DFT results

| formula | symmetry | system | functional | remark | reciprocal of the direction-averaged inverse hole effective mass [m_e] |
|---|---|---|---|---|---|
| BaTeF6 | Fdd2 | [010] axis strained uniaxially by +2% | optB88-vdW | doubtful | 6.948 |